compound & symmetry & system & theory & average volume per atom [A^3/atom] \\
\hline
CdLiPTe₄ & I4̄, No. 82 & uniaxial [110] strain of -1.6% & PET-OMat-S (machine-learned potential) & 35.2 \\